Computed values

an Al3As2Sb(11-20) slab in P3m1 (8.3 Å film) was studied in GGA-PBEsol, where its nearest-neighbor distance averaged over all atoms equals 2.479 angstrom, its vertical distance between the film's topmost and bottommost nuclei equals 7.258 angstrom and its minimum nearest-neighbour distance equals 2.432 angstrom.

Within GGA-PBE, a slab cut parallel to the (0001) plane of titanium (about 9 Å thick, with Ta for the outermost Ti) is found to have a nearest-neighbor distance averaged over all atoms of 2.875 angstrom, a vertical distance between the top and bottom atoms of 7.022 angstrom and a nearest-neighbor distance between a substituted site and the rest of the film of 2.875 angstrom.

Within GGA-PBE, the (001) surface of RhCu2 in I4/mmm (21.8 Å film) is found to have a nearest-neighbor distance averaged over all atoms of 2.583 angstrom, a vertical distance between the film's topmost and bottommost nuclei of 19.91 angstrom and a minimum nearest-neighbour distance of 2.551 angstrom.

Within PBE+D3(BJ), a sheet of LaYC2I2 in Cm (1 layer) is found to have a nearest-neighbor distance averaged over all atoms of 2.303 angstrom, a vertical distance between the top and bottom atoms of 7.195 angstrom, a lattice parameter a of 3.972 angstrom and a length of lattice vector b of 7.383 angstrom.

an YbNaS2(11-20) slab in R-3m (7.8 Å film) was studied in GGA-PBE, where its nearest-neighbor distance averaged over all atoms equals 2.633 angstrom, its vertical distance between the film's topmost and bottommost nuclei equals 6.042 angstrom and its minimum nearest-neighbour distance equals 2.541 angstrom.

a Si2CGe(100) slab in Pmn21 (9.9 Å film) was studied in GGA-PBEsol, where its nearest-neighbor distance averaged over all atoms equals 1.999 angstrom, its vertical distance between the film's topmost and bottommost nuclei equals 9.778 angstrom and its minimum nearest-neighbour distance equals 1.789 angstrom.

Within GGA-PBE, a PtTiSi2(100) slab in Pmn21 (5.4 Å film) is found to have a nearest-neighbor distance averaged over all atoms of 2.475 angstrom, a vertical distance between the film's topmost and bottommost nuclei of 3.837 angstrom and a minimum nearest-neighbour distance of 2.395 angstrom.

Within PBE+D3(BJ), an atomically thin sheet of ordered Hf0.5Ti0.5Se2 in C2/m (1 layer) is found to have a nearest-neighbor distance averaged over all atoms of 2.589 angstrom, a vertical distance between the top and bottom atoms of 3.192 angstrom, a lattice parameter a of 3.614 angstrom and a length of lattice vector b of 6.257 angstrom.

a VNb2N3(100) slab in Pmn21 (8.7 Å film) was studied in GGA-PBE, where its nearest-neighbor distance averaged over all atoms equals 2.081 angstrom, its vertical distance between the film's topmost and bottommost nuclei equals 7.213 angstrom and its minimum nearest-neighbour distance equals 1.937 angstrom.

a Ga2NP(11-20) slab in R3m (5.3 Å film) was studied in GGA-PBEsol, where its nearest-neighbor distance averaged over all atoms equals 2.010 angstrom, its vertical distance between the film's topmost and bottommost nuclei equals 4.337 angstrom and its minimum nearest-neighbour distance equals 1.864 angstrom.

Within GGA-PBE, an ordered Sc0.6In0.4N(010) slab in Immm (6.9 Å film) is found to have a nearest-neighbor distance averaged over all atoms of 2.245 angstrom, a vertical distance between the film's topmost and bottommost nuclei of 4.674 angstrom and a minimum nearest-neighbour distance of 2.190 angstrom.

Within GGA-PBEsol, an ordered ZnS0.75Se0.25(010) slab in Cm (3.8 Å film) is found to have a nearest-neighbor distance averaged over all atoms of 2.255 angstrom, a vertical distance between the film's topmost and bottommost nuclei of 2.670 angstrom and a minimum nearest-neighbour distance of 2.237 angstrom.

The (100) surface of Sr4PdPb in Pmn21 (5.3 Å film) was studied in GGA-PBE, where its nearest-neighbor distance averaged over all atoms equals 3.081 angstrom, its vertical distance between the film's topmost and bottommost nuclei equals 3.073 angstrom and its minimum nearest-neighbour distance equals 2.943 angstrom.

A slab cut parallel to the (111) plane of nickel (about 12 Å thick, with Pd for the outermost Ni) was studied in GGA-PBE, where its nearest-neighbor distance averaged over all atoms equals 2.477 angstrom, its vertical distance between the top and bottom atoms equals 10.56 angstrom and its nearest-neighbor distance between a substituted site and the rest of the film equals 2.671 angstrom.

An atomically thin sheet of Mg2SiSe6S in R3 (3 layers) was studied in PBE+D3(BJ), where its nearest-neighbor distance averaged over all atoms equals 2.332 angstrom, its vertical distance between the top and bottom atoms equals 16.67 angstrom and its average spacing between neighboring layers equals 6.607 angstrom.

Within GGA-PBE, a Pb3C2Ge(11-20) slab in P3m1 (8.0 Å film) is found to have a nearest-neighbor distance averaged over all atoms of 2.324 angstrom, a vertical distance between the film's topmost and bottommost nuclei of 6.673 angstrom and a minimum nearest-neighbour distance of 2.229 angstrom.

a rhombohedral perovskite caesium germanium chloride(11-20) slab (11.6 Å film) was studied in r²SCAN, where its nearest-neighbor distance averaged over all atoms equals 2.597 angstrom, its vertical distance between the film's topmost and bottommost nuclei equals 10.65 angstrom and its minimum nearest-neighbour distance equals 2.325 angstrom.

An atomically thin sheet of Ga2In2SSe3 in Cm (2 layers) was studied in r2SCAN+D3(BJ), where its nearest-neighbor distance averaged over all atoms equals 2.509 angstrom, its vertical distance between the top and bottom atoms equals 13.32 angstrom and its average spacing between neighboring layers equals 8.201 angstrom.

Within GGA-PBEsol, a SnSi3CGe3(010) slab in Cm (7.6 Å film) is found to have a nearest-neighbor distance averaged over all atoms of 2.139 angstrom, a vertical distance between the film's topmost and bottommost nuclei of 5.968 angstrom and a minimum nearest-neighbour distance of 1.830 angstrom.

A slab cut parallel to the (10-10) plane of potassium hexafluororhodate(IV) (about 10 Å thick, with Cs for the outermost K) was studied in GGA-PBEsol, where its nearest-neighbor distance averaged over all atoms equals 2.123 angstrom, its vertical distance between the top and bottom atoms equals 8.631 angstrom and its nearest-neighbor distance between a substituted site and the rest of the film equals 2.855 angstrom.

a B1 zinc(II) oxide(110) slab (9.2 Å film) was studied in GGA-PBE, where its nearest-neighbor distance averaged over all atoms equals 2.067 angstrom, its vertical distance between the film's topmost and bottommost nuclei equals 7.556 angstrom and its minimum nearest-neighbour distance equals 2.041 angstrom.

a NiCoFe(100) slab in I4mm (6.2 Å film) was studied in GGA-PBE, where its nearest-neighbor distance averaged over all atoms equals 2.404 angstrom, its vertical distance between the film's topmost and bottommost nuclei equals 4.825 angstrom and its minimum nearest-neighbour distance equals 2.344 angstrom.

Within PBE+D3(BJ), an atomically thin sheet of PtSeTe in P3m1 (1 layer) is found to have a nearest-neighbor distance averaged over all atoms of 2.597 angstrom, a vertical distance between the top and bottom atoms of 2.733 angstrom and a lattice parameter a of 3.846 angstrom.

an ordered Na0.5K0.5Cl(11-20) slab in R-3m (8.5 Å film) was studied in GGA-PBE, where its nearest-neighbor distance averaged over all atoms equals 2.820 angstrom, its vertical distance between the film's topmost and bottommost nuclei equals 6.649 angstrom and its minimum nearest-neighbour distance equals 2.694 angstrom.